Simulation summary

crystal	symmetry	system	functional	remark	result
Cs2AgAlF6	No. 225	-	DFT-PBEsol	-	frequency of the lowest Γ-point optical mode (negative values denote imaginary frequencies) 75.05 cm-1
AlB7N8	No. 44	-	PET-OMat-S+D3(BJ) (machine-learned potential)	-	cell volume per atom 9 Å^3/atom
BaIn2	No. 129	-	RPBE	doubtful	C44 11.37 GPa; Poisson's ratio ν_H in the Hill approximation 0.263; polycrystalline longitudinal sound velocity 2.897 km/s; transverse acoustic velocity v_T in polycrystalline form 1.643 km/s; Debye temperature from elastic constants 163.2 K
InGa3TeSe3	P3m1	+0.75% biaxial strain in the (0001) plane	PBE+D3(BJ)	-	calculated lowest direct bandgap 0.256 eV
Li2PbMgP2O8	P-3	-1.6% uniaxial strain along [11-20]	DFT-PBE	-	strain energy per atom 1.179 meV atom⁻¹; uniaxial stress (+ tensile, − compressive) -2.067 GPa
CdZnTi2O6	No. 146	+1% (0001) biaxial strain, out-of-plane dimension fixed	DFT-PBEsol	-	CBM effective mass 3.20 m_0
BaPbZr2O6	No. 25	-	PET-MAD-S 1.6 (machine-learned potential)	-	cell volume per atom 15 Å^3/atom
InScN2	No. 156	-	PET-OMat-S (machine-learned potential)	-	frequency of the lowest Γ-point optical mode (negative values denote imaginary frequencies) 121.1 cm-1
Al4PAs3	No. 215	uniaxial strain ∥ [001]: -2%	DFT-PBEsol	without LO-TO splitting	top zone-centre optical mode 399 cm-1
Mg2Ni3Ga	No. 166	-	SevenNet-l3i5 (machine-learned potential)	-	cell volume per atom 14 Å^3/atom
WMoS2Se2	No. 156	(0001) plane strained biaxially by +1.5%	LDA (VWN)	doubtful: it includes the strain energy of another functional's geometry	strain energy per atom 14.17 meV atom⁻¹
Fe3CoB4	No. 6	uniaxial strain ∥ [010]: +3%	TPSS	-	calculated electronic band gap 0.0 eV